When the reaction Ru(hfac)2(CO)2* → Ru(CF3C(O)CC(CF3)O)(hfac)(CO)2* + H* on Ru(0001) precovered with 3.8 NH per nm² (1.59 nm² cell, hfac: hexafluoroacetylacetonate) is calculated with harmonic transition-state theory on optB88-vdW//rev-vdW-DF2 (remark: the same calculation in rev-vdW-DF2 missed its lab check on clean surfaces' barriers; may be too fast, as any rise to the separated fragments isn't counted), the log10(k_1/s⁻¹), forward step, T = 200 °C is 4.3, the log10(k_1/s⁻¹), forward step, T = 300 °C is 5.8 and the log10(k_1/s⁻¹), forward step, T = 400 °C is 6.8.